According to rev-vdW-DF2//r2SCAN+rVV10, the reaction MoOF4 → MoOF3* + F* at a full inhibitor layer of bis(dimethylamino)dimethylsilane (bound by SiMe2(NMe2)2 + H* → SiC4H12N* + C2H7N; 2.1 per nm²) on amorphous SiO2 with 4.1 OH per nm² (1.45 nm² cell) (remark: not checked against measurements; from a constrained structure, not a true saddle; one patch of a glass that a learned potential made; the slab has a lower form) has a transition-state energy referenced to the reactants at infinite separation of 0.86 eV, a reaction barrier from the adsorbed state of 1.77 eV and a ΔE_TS = E_TS(with inhibitor) − E_TS(without inhibitor), best site on each surface of 0.92 eV. At the rev-vdW-DF2//r2SCAN+rVV10 level, the reaction [C4H7O]* + Ru(PhEt)(Et-chd) → [C4H7O]Ru(PhEt)* + Et-chd (Ru(PhEt)(Et-chd) = (1-ethyl-1,4-cyclohexadiene)(ethylbenzene)ruthenium) at a full inhibitor layer of butanal (bound by butanal → C4H7O* + ½ H2; 3.8 per nm²) on bare Ru(0001) (1.57 nm² cell) (remark: not checked against measurements; from a constrained structure, not a true saddle) shows a transition-state energy referenced to the reactants at infinite separation of 1.60 eV and a reaction barrier from the adsorbed state of 2.38 eV. At the RPBE//r2SCAN+rVV10 level, the reaction MoCp2H2 → MoH(C5H5)2* + H* (MoCp2H2 = bis(cyclopentadienyl)dihydridomolybdenum) on clean (110) surface of tungsten (1.13 nm² supercell) (remark: r2SCAN+rVV10 missed its lab check on barriers) shows a transition-state energy referenced to the reactants at infinite separation of -2.32 eV.